Computed values

Q: What does r2SCAN give for Si-term. C40-NbSi₂(101̄1), clean flat surface (cut with its top layer 0.50 Å above the next (Nb/Si) layer, primitive surface cell) (remark: not checked against measurements)?
A: The fraction of electrons reflected into another band is 0.17.

Q: What does r2SCAN give for hcp Ru(10-10) with a flat, clean surface (cut with its top layer 0.78 Å above the next, primitive surface cell) (remark: not checked against measurements)?
A: The fraction of electrons reflected into another band is 0.46.

Q: What does r2SCAN give for Pnma Ru2Si(010) with a flat, clean surface (smallest surface unit cell) (remark: not checked against measurements)?
A: The fraction of electrons reflected into another band is 0.57.

Task: estimate the r2SCAN result for C49 ZrSi2(001) with a flat, clean surface (primitive surface cell) (remark: not checked against measurements).
Answer: fraction of electrons reflected into another band 0.23

Task: estimate the r2SCAN result for clean, flat face-centered cubic Ir(310) surface (smallest surface unit cell) (remark: not checked against measurements).
Answer: fraction of electrons reflected into another band 0.41

Task: estimate the r2SCAN result for Hf₂Si (CuAl₂-type) (110) plane, Hf-terminated, no roughness or adsorbates ((Si) subsurface layer 0.87 Å below the top layer as cut, p(1×1) cell) (remark: not checked against measurements).
Answer: fraction of electrons reflected into another band 0.26

Q: What does r2SCAN give for CaSi (CrB-type) (110) plane, Si-terminated, no roughness or adsorbates ((Si) subsurface layer 0.57 Å below the top layer as cut, p(1×1) cell) (remark: not checked against measurements)?
A: The fraction of electrons reflected into another band is 0.00.

Task: estimate the r2SCAN result for Al-terminated L12 Al3Sc(100) with a flat, clean surface (smallest surface unit cell) (remark: not checked against measurements).
Answer: fraction of electrons reflected into another band 0.04